DFT results

Calculations on a free-standing (100) film of 6 cation layers cut from antipolar orthorhombic (Pbca) HfO2 (indexed on a 10.0 × 5.2 × 5.0 Å cell, with 2 × (O replaced by NH) on each face per 26 Å² cell) with r²SCAN+rVV10 (remark: not checked against measurements; sensitive to the arrangement of H; the k-mesh can miss a band edge) yield a depth of the bulk conduction band minimum below the mean vacuum level of the two faces of 1.42 eV. With r²SCAN+rVV10, we obtain for the 8-cation-layer α-Al2O3(01-12) slab (corundum, R-3c) in vacuum (indexed on a 4.8 × 4.8 × 13.0 Å cell, at +2% biaxial strain, bare) (remark: not checked against measurements; the k-mesh can miss a band edge) a depth of the bulk conduction band minimum below the mean vacuum level of the two faces of 0.41 eV.